Calculated properties

According to DFT-r2SCAN, Ge5Si11 (Pm) has a formation energy per atom of 0.0 eV/atom.